Calculated properties

vdW-DF2 predicts that Hf3ZrIn4N8 in I4mm (remark: doubtful: it includes the strain energy of another functional's geometry) has a ΔE_mix vs. P4/nmm HfInN2 and P4/nmm ZrInN2 of -0.837 meV per atom.